{"formula": "SnGe3Si2N8", "sg": "Pm, monoclinic", "xc": "PBEsol", "calculated band gap [eV]": 2.14}
{"formula": "MgCd2ZnSe4", "sg": "Amm2, orthorhombic", "case": "-3.6% strain along [100], no Poisson relaxation", "xc": "HSE06@PBE", "calculated band gap [eV]": 1.96}